Li5InO4 (space group C2/m) | r2SCAN meta-GGA | mean nearest-neighbour (NN) distance of lithium for a coordination number of 4 1.982 Å
Na$_5$LiTePo$_2$ (space group Imm2) | r2SCAN meta-GGA | mean nearest-neighbour (NN) distance of lithium for a coordination number of 4 3.071 Å
Na2LiTaSSe3 (space group Cm) | r2SCAN meta-GGA | mean nearest-neighbour (NN) distance of lithium for a coordination number of 4 2.580 Å | mean nearest-neighbour (NN) distance of sodium for a coordination number of 4 2.918 Å
Na$_4$LiInO$_4$ (space group C2) | r2SCAN meta-GGA | mean nearest-neighbour (NN) distance of lithium for a coordination number of 4 2.122 Å | mean nearest-neighbour (NN) distance of sodium for a coordination number of 4 2.298 Å
Rb$_2$LiAgThO$_4$ (space group Cm) | HSE06 hybrid DFT | mean nearest-neighbour (NN) distance of lithium for a coordination number of 4 2.103 Å | mean nearest-neighbour (NN) distance of silver for a coordination number of 4 2.409 Å